{"compound": "Cu0.25Ag0.75InTe2", "space_group": "I-42d", "system": "random alloy", "method": "r²SCAN+rVV10", "formation energy [eV/atom]": -0.32}
{"compound": "V0.25La0.75Pd3", "space_group": "Pm-3m", "system": "random alloy", "method": "r²SCAN", "formation energy [eV/atom]": -0.66}
{"compound": "Sc0.75Y0.25VO4", "space_group": "I41/amd", "system": "random alloy", "method": "r²SCAN", "formation energy [eV/atom]": -3.17}
{"compound": "Lu2Ti0.5Sn1.5O7", "space_group": "Fd-3m", "system": "random alloy", "method": "r²SCAN", "formation energy [eV/atom]": -2.99}
{"compound": "Cu0.25Ag0.75GaS2", "space_group": "I-42d", "system": "random alloy", "method": "r²SCAN", "formation energy [eV/atom]": -0.64}
{"compound": "Mn1.25V3.75SiB2", "space_group": "I4/mcm", "system": "random alloy", "method": "r²SCAN", "formation energy [eV/atom]": -0.64}
{"compound": "Sn0.738Ti0.262O2", "space_group": "P42/mnm", "system": "random alloy", "method": "r²SCAN", "formation energy [eV/atom]": -2.23}
{"compound": "monoclinic Bi3SbTe6", "space_group": "P21/m", "method": "r²SCAN+rVV10", "formation energy [eV/atom]": -0.19}
{"compound": "Lu2RuTiO7", "space_group": "Fd-3m", "system": "random alloy", "method": "r²SCAN", "formation energy [eV/atom]": -3.00}
{"compound": "Sc0.75V0.25N", "space_group": "Fm-3m", "system": "random alloy", "method": "r²SCAN", "formation energy [eV/atom]": -1.92}
{"compound": "SnGeO4", "space_group": "Cmmm", "method": "r²SCAN", "formation energy [eV/atom]": -1.79}
{"compound": "Ti2Al0.25In0.75C", "space_group": "P63/mmc", "system": "random alloy", "method": "r²SCAN", "formation energy [eV/atom]": -0.79}